1. half-Heusler HfNiSi, (110)-oriented surface, 8.1 Å thick: PBEsol mean nearest-neighbor separation 2.390 Å, z_max − z_min of the slab's atomic positions 6.183 Å, shortest interatomic distance 2.327 Å
2. ZnAg3 (space group Cmmm), neutral N interstitial, 32-atom cell: PBE average DOS within approximately ±0.4 eV of the Fermi level 0.273 states/eV per atom